First-principles data

lithium magnesium arsenide LiMgAs (space group P4/nmm, no. 129), (100)-oriented surface, thickness t = 5.9 Å by hybrid DFT (HSE06) -> electron work function 3.78 eV
hcp Cd, (0001)-oriented surface, thickness t = 7.9 Å by DFT (PBEsol) -> electron work function 4.12 eV; vs measured: Cd (P63/mmc): work function 4 eV (photoelectric)
HfZrSe2Te2 (space group P2/m), sheet, 2 layers by DFT (r2SCAN) (remark: doubtful) -> electron work function 5.05 eV
pyrite-type NiS₂, (110)-oriented surface, thickness t = 5.9 Å by DFT (r2SCAN) -> electron work function 5.17 eV